Computed values

We ran r2SCAN ΔSCF on r2SCAN+rVV10 geometries on a surface Hf atom (bonded to 6 O, and to Cl of the adsorbate; 1.3 Å below the adsorbate-free surface's top heavy atom) beside reacted Si(nPr)Cl3 (split into C3H7Cl2Si (on O) and Cl (on Hf)) on amorphous HfO2 surface at a coverage of 6.7 OH per nm² (surface coverage 0.84 nm⁻²) (remark: its lab check passed, but had no case like this; one small patch, and a learned potential made the glass; its calibration, in a metal, may not carry over; other products may be lower; less sure for a transition metal in a compound) and found that its binding energy E_b of the hafnium 4f7/2 level with respect to the vacuum level of the surface without adsorbates (calibrated to one measured line) is 21.46 eV.